First-principles data

Calculations on gaseous GaMe(NCO)⁻ (singlet, anion of: (isocyanato)(methyl)gallium) with ωB97X-D3(BJ) yield a Hirshfeld charge on the Ga atom of -0.04 e, a Hirshfeld charge on the methyl ligand of -0.36 e and a Hirshfeld charge on the isocyanato ligand of -0.60 e. With r2SCAN+rVV10, we obtain for the reaction Si-H + H2 → Si-H + H2 of one molecule with one Si-H bond in amorphous hydrogenated silicon nitride (SiN:H) with 20 atomic percent hydrogen (simulation cell Si44N62H26) (at one 1.49 Å bond picked for a low transition state, with the attacked Si bonded to 1 H and 3 N, and the leaving H to 1 Si, in the product) (remark: the glass is a bond-switching model) a distance from the attacked Si to the molecule's attacking H of 1.49 Å. With ωB97X-D3(BJ), we obtain for the transition state of the gas-phase protolysis MoH2Cp2 + N2H4 → MoH(NH2NH)Cp2 + H2 (singlet path, step 1 of 2) a magnitude of the imaginary frequency of 424 cm-1 and a total Hirshfeld charge on the first reactant's atoms of -0.06 e. Calculations on the etch step (*O)2Si(CH3)2 + H2O(g) → (*O)Si(CH3)2(OH) + *OH (H2O breaking the Si-O back bond) on amorphous SiO2 with 4.1 Si-CH3 per nm² (at the Si that starts bonded to O at 1.64, O at 1.65, C at 1.84 and C at 1.85 Å, whose 1.64 Å bond breaks, 1.45 nm² cell) with r2SCAN+rVV10 (remark: may include the release of crowding strain; one patch of a glass that a learned potential made; one site of one small amorphous model) yield a change in the cell's outward dipole (with the products adsorbed, from the surface before the step) of -0.03 e Å. Calculations on the ligand transfer F* + AlCl(CH3)2 → Cl* + AlF(CH3)2, which hands Cl to a top Hf atom (originally bonded to 5 F and 3 O) on fluorinated monoclinic HfO2(-111) surface at a F coverage of 18.3 nm⁻² (cell area 1.31 nm²) with HSE06-D3(BJ)//r2SCAN+rVV10 (remark: not checked against measurements; the starting site has a lower form; the surface is metastable, as it has a lower form) yield an adsorption energy before reaction (negative if bound) of -1.58 eV and a reaction energy (from the separated reactants to the adsorbed products, before desorption) of -1.08 eV. Calculations on an extra Al atom in amorphous SiO2 with one OH group to six Si (charge +3, Fermi level at mid-gap, mean over cells' lowest sites) with r²SCAN (remark: not checked against measurements; the glass is a bond-switching model; the glass settled further in some cells) yield a solution energy (against bulk Al) of 3.16 eV and a solution energy (against a free Al atom) of -0.43 eV. With rev-vdW-DF2, we obtain for SiClI on the mixed cobalt/silicon-terminated CoSi (100) surface (remark: this method missed its lab check) a formation energy (against HCl(g), SiH4(g), HI(g) and H2(g)) of -3.16 eV. Calculations on a surface O atom (bonded to 3 Ru, and to Mo of the adsorbate; 0.3 Å above the adsorbate-free surface's top heavy atom) beside intact adsorbed MoO2Cl2 on (2×2)-O/Ru(0001) (0.25 ML, hcp hollow) (surface coverage 0.99 nm⁻²) with PBEsol ΔSCF on r2SCAN+rVV10 geometries (remark: its lab check passed, but had no case like this; at best metastable, as a reacted form is lower) yield a core-level O 1s binding energy (from the Fermi level, calibrated to one measured line) of 530.84 eV. Calculations on a Mn dopant on an Al site (MnAl) in alpha-Al2O3 (ground-state configuration in each charge state) with HSE (remark: the supercell may bias an open shell's anisotropy; not checked against measurements) yield a change in formation energy at a hydrostatic volume change of -1.5% (charge -1, Fermi level at the valence band top) of 199 meV, a change in formation energy at a hydrostatic volume change of +1.5% (charge -1, Fermi level at the valence band top) of -196 meV, a change in formation energy at -2% biaxial strain in the (001) plane (charge -1, Fermi level at the valence band top) of 414 meV, a change in formation energy at +2% biaxial strain in the (001) plane (charge -1, Fermi level at the valence band top) of -627 meV, a change in formation energy at -1% strain under uniaxial stress along [100] in the most favourable orientation (charge -1, Fermi level at the valence band top) of 70 meV and a change in formation energy at +1% strain under uniaxial stress along [100] in the most favourable orientation (charge -1, Fermi level at the valence band top) of -113 meV. Calculations on an In atom (bonded to 6 O; 3.34 Å from the defect) at interstitial H (charge -1; as a hydroxyl; nearest metals In at 2.6 Å, In at 2.7 Å, In at 2.8 Å, In at 2.9 Å and In at 2.9 Å) in non-crystalline In2O3 with LAK on r2SCAN geometries (remark: such values missed their lab check, which had only other elements; a learned potential made the glass; it may ionize in a larger cell; metals trap two of the electrons, and in HSE06 such forms are almost never as stable as charge +1; includes a lasting rearrangement of the glass) yield a quadrupole coupling C_Q of ¹¹⁵In of -137 MHz. With r²SCAN, we obtain for a Ba dopant on a Ga site (BaGa) in rhombohedral ZnInGaO4 (R3m) a distance from the Ba atom to its nearest neighbour, O (charge 0) of 2.31 Å, a displacement of the Ba atom from the lattice site (charge 0) of 0.09 Å, a distance from the Ba atom to its nearest neighbour, O (charge -1) of 2.39 Å and a displacement of the Ba atom from the lattice site (charge -1) of 0.49 Å. With r²SCAN, we obtain for Ni at the Rh(111)/TiN(111) coincidence interface with Ti-terminated TiN (one solute atom per 1.00 nm², with TiN strained -0.4% and -0.4% to fit a 16:13 surface-cell match at 13.9° rotation) (remark: not checked against measurements; an idealized interface, with no sites tried inside the TiN) a segregation energy from a substitutional site in bulk Rh (negative if bound) (most stable site) of -0.12 eV. Calculations on the P interstitial (P_i) in 3C-SiC (q = +5, defect density 1×10²⁰ cm⁻³, without phonon-carrier scattering) with r2SCAN + T-matrix and Boltzmann transport (remark: this method missed its lab check on dopants that give free carriers; the defect's scattering is probably a little low; may not be converged in the phonon mesh) yield a lattice thermal conductivity at 200 K of 408 W/(m K), a lattice thermal conductivity at 400 K of 196 W/(m K) and a lattice thermal conductivity at 600 K of 134 W/(m K). Calculations on the reaction Ni(CH2CHCH2)(Cp)* → Ni(cyclo[CCHCHCHCH])(CH2CHCH2)* + H* on Al/Ni-terminated NiAl(110) precovered with 3.2 I per nm² (0.94 nm² cell) with harmonic transition-state theory on RPBE//rev-vdW-DF2 yield a log10 of the reaction probability per collision from the gas (300 °C, if the layer doesn't block it) of -19.2. Calculations on the unimolecular decomposition of TiBr3(g) to TiBr2(g) and Br(g) with PBE0-D3(BJ)//ωB97X-D3(BJ) (remark: not checked against measurements) yield a bond dissociation energy at 0 K of 3.76 eV. Calculations on the process e⁻ + In(SiH3)2 → In(SiH3) + SiH3⁻ (dissociative attachment, gas phase) with r2SCAN-D4//ωB97X-D3(BJ) (remark: not checked against measurements) yield a thermochemical threshold energy at 0 K of 0.03 eV. With rev-vdW-DF2, we obtain for the reaction Co(CH2CHCH2)(CO)3(g) + 2 SiH3CH3(g) → CoSi2(s) + 3/2 C2H4(g) + C2H2(g) + 3 CO(g) + 9/2 H2(g) (remark: this method missed its lab check, putting depositions too far uphill) an electronic reaction energy of 4.96 eV, a reaction free energy with each gas at 1 bar (200 °C) of 0.07 eV, a reaction free energy with each gas at 1 bar (300 °C) of -0.80 eV and a reaction free energy with each gas at 1 bar (400 °C) of -1.68 eV. Calculations on the pre-reaction complex in the gas-phase reaction of C6H5NH2 with cyclo[OSiH2OSiH2OSiH2OSiH2] to give C6H5NHSiH2OSiH2OSiH2OSiH2OH (singlet; second reactant: a molecular model of a siloxane ring of four Si; surface modeled: silica) with PBE0-D3(BJ)//ωB97X-D3(BJ) (remark: not checked against measurements) yield an enthalpy at 298 K relative to the separated reactants of -29.4 kJ/mol. Calculations on the Na interstitial (Na_i) in zinc-blende GaAs (F-43m) (q = +1, defect density 1×10²⁰ cm⁻³, without phonon-carrier scattering) with r2SCAN + T-matrix and Boltzmann transport (remark: this method missed its lab check on dopants that give free carriers; the defect's scattering is probably a little low) yield a lattice thermal conductivity at 300 K (with only the defect's force-constant change, as if it had no mass) of 32.1 W/(m K). Calculations on ZrO2:Sr (Pca2₁, 3.12% cation-site substitution, 1.56% of O sites vacant for charge balance) ((111) thin film under +1% biaxial strain, one quasirandom Zr31SrO63 supercell) with GGA-PBEsol (remark: not checked against measurements) yield a theoretical band gap (counting any defect levels) of 3.51 eV. Calculations on a surface Zr atom (bonded to 3 F and 4 O; 2.7 Å below the surface's top heavy atom; one of 3 alike) of F-terminated m-ZrO2(-111) (18.0 F nm⁻²) with HSE06 ΔSCF on r2SCAN+rVV10 geometries (remark: its lab check passed, but had no case like this; the surface is metastable, as it has a lower form; its calibration, in a metal, may not carry over; less sure for a transition metal in a compound) yield a core-level Zr 3d5/2 binding energy (from the vacuum level, calibrated to one measured line) of 189.92 eV. Calculations on a single W adatom on Mo(110) with Si in a quarter of its top layer with r2SCAN+rVV10 (remark: the added element's arrangement is assumed) yield a distance to the nearest Si atom (at its lowest site) of 2.40 Å, a height above the clean surface's outermost atom (at its lowest site) of 1.42 Å, a Bader charge (at its lowest site) of -0.31 e and a magnitude of its Hirshfeld spin moment (at its lowest site) of 0.00 μB. Calculations on an O atom (bonded to 3 Ga at 1.86 to 1.94 Å) in amorphous oxide with a metal composition of In:Ga:Zn = 4:2:3 (quenched structure 3, no defects) with HSE06 on r2SCAN geometries (remark: such values missed their lab check; a learned potential made the glass) yield a quadrupole coupling C_Q of ¹⁷O of 4.60 MHz. With LDA, we obtain for w-GaN:B with B at 16.7% of cation sites ((0001) film, -3% biaxial strain, one Ga40B8N48 SQS, single-domain) (remark: not checked against measurements) a piezoelectric constant e33 of -0.22 C/m², a piezoelectric constant e31 of -0.76 C/m², a piezoelectric constant e15 of -0.46 C/m² and a piezoelectric constant e31,f of a clamped film of -0.70 C/m².